First-principles data

When Li₃Y₂NpS₆ (C2/m, #12) is calculated with r2SCAN, the minimum lithium–sulfur bond distance d_min is 2.68 angstrom, the minimum yttrium–sulfur bond distance d_min is 2.74 angstrom and the minimum neptunium–sulfur bond distance d_min is 2.80 angstrom.